Calculated properties

crystal & system & theory & remark & ¹⁷O C_Q [MHz] & asymmetry η_Q of the quadrupole coupling tensor \\
\hline
melt-quenched amorphous InGaZnO4 (quench rate 3 K/ps) & O atom (bonded to 1 In and 2 Ga; 3.22 Å from the defect) at an O vacancy (charge 0; the missing O was bonded to 2 In and 1 Zn; nearest metals Zn at 1.6 Å, In at 1.9 Å, In at 1.9 Å, Ga at 3.3 Å and Zn at 3.6 Å) & r2SCAN meta-GGA & such values missed their lab check; a learned potential made the glass & 5.35 & 0.46 \\